DFT results

1. Pm-3m ZrRu(110) on P63/mmc BN(0001): r²SCAN+rVV10 shortest distance across 2.30 Å, interface dipole 1.28 eV
2. orthorhombic NbB(001)/monoclinic BiSe2(10-1) interface: r²SCAN+rVV10 shortest distance across 2.01 Å, interface dipole -1.43 eV
3. fcc Au(111)/cubic AlP(111)A interface: r²SCAN+rVV10 shortest distance across 2.35 Å, interface dipole -0.128 eV
4. hexagonal AlN(11-20)/trigonal SiO2(10-10) interface: r²SCAN+rVV10 shortest distance across 1.74 Å
5. fcc Al(100)/trigonal Pd3P2S8(0001) interface: r²SCAN+rVV10 shortest distance across 2.44 Å, interface dipole -0.584 eV
6. Pnma SrNbO3(010) on P42/nmc ZrO2(001), fit 2: r²SCAN+rVV10 shortest distance across 2.09 Å, interface dipole -1.96 eV
7. hexagonal Pd2Si(0001)/orthorhombic AlInN2(010) [wurtzite (10-10)] interface: r²SCAN+rVV10 shortest distance across 1.76 Å, interface dipole 0.273 eV
8. hexagonal Re(10-10)/cubic SrS(100) interface, coincidence cell 2: r²SCAN+rVV10 shortest distance across 2.44 Å, interface dipole 2.42 eV
9. fcc Pd(100)/cubic NaCl(100) interface: r²SCAN+rVV10 shortest distance across 2.56 Å, interface dipole 1.85 eV
10. Pm-3m LaMg(110) on R3m GeTe(11-20): r²SCAN+rVV10 shortest distance across 2.48 Å, interface dipole -0.886 eV
11. cubic ScAl3(100)/α-Ge3N4(10-10) interface, coincidence cell 2: r²SCAN+rVV10 shortest distance across 1.84 Å, interface dipole -0.594 eV
12. cubic KCl(100)/cubic Si(100) interface: r²SCAN+rVV10 shortest distance across 2.27 Å, interface dipole -1.72 eV
13. hexagonal C(0001)/tetragonal BaO2(110) interface: r²SCAN+rVV10 shortest distance across 3.27 Å, interface dipole 0.936 eV
14. hexagonal Ru(10-10)/monoclinic ZnWO4(010) interface: r²SCAN+rVV10 shortest distance across 2.07 Å, interface dipole 0.411 eV
15. Fm-3m Pt(111) on Fm-3m RbCl(100): r²SCAN+rVV10 shortest distance across 2.63 Å, interface dipole 1.98 eV
16. cubic Ca(110)/orthorhombic AlGaN2(100) [wurtzite (11-20)] interface: r²SCAN+rVV10 shortest distance across 2.22 Å, interface dipole -1.48 eV
17. fcc Cu(111)/hexagonal AuSn(0001) interface: r²SCAN+rVV10 shortest distance across 2.54 Å, contact potential 0.224 eV
18. fcc Pt(111)/tetragonal La2Pd2O5(110) interface: r²SCAN+rVV10 shortest distance across 2.05 Å, interface dipole 2.65 eV
19. tetragonal Ta2Ni(110)/cubic C(111) interface: r²SCAN+rVV10 shortest distance across 2.30 Å
20. P21/m ZrTe3(001) on Fd-3m MgAl2O4(110): r²SCAN+rVV10 shortest distance across 2.92 Å, interface dipole -0.620 eV
21. C2/m Ni3Sn4(20-1) on P-3m1 PtS2(0001): r²SCAN+rVV10 shortest distance across 2.19 Å, interface dipole -0.903 eV
22. tetragonal Hf5Te4(100)/ferroelectric orthorhombic ZrO2(100) interface: r²SCAN+rVV10 shortest distance across 2.08 Å, interface dipole -0.820 eV
23. hexagonal Mo2GaC(0001)/orthorhombic InGaN2(100) [wurtzite (11-20)] interface: r²SCAN+rVV10 shortest distance across 2.08 Å, interface dipole 1.01 eV
24. cubic LuRh2(110)/rhombohedral GeTe(11-20) interface: r²SCAN+rVV10 shortest distance across 2.42 Å, interface dipole -0.363 eV
25. orthorhombic ScSi(111)/cubic C(110) interface: r²SCAN+rVV10 shortest distance across 1.87 Å
26. SiO2(001) [P41212]/cubic Lu2O3(100) interface: r²SCAN+rVV10 shortest distance across 1.57 Å
27. Fm-3m VN(100) on I4/mmm Ca4Bi2O(001): r²SCAN+rVV10 shortest distance across 2.39 Å, interface dipole 0.0765 eV
28. L12 VIr3(110)/zinc-blende AlSb(110) interface: r²SCAN+rVV10 shortest distance across 2.44 Å, interface dipole 0.167 eV
29. cubic Fe(100)/cubic CdS(100) interface, coincidence cell 2: r²SCAN+rVV10 shortest distance across 2.33 Å, interface dipole -2.26 eV
30. cubic TiIr3(111)/rhombohedral MgPSe3(0001) interface: r²SCAN+rVV10 shortest distance across 2.27 Å, interface dipole -0.00400 eV
31. P63/mmc Ti2AlC(0001) on P-62m CaAgP(10-10): r²SCAN+rVV10 shortest distance across 2.52 Å, interface dipole 1.38 eV
32. A15 Nb3Au(100)/cubic CsHgF3(100) interface: r²SCAN+rVV10 shortest distance across 2.01 Å, interface dipole -0.636 eV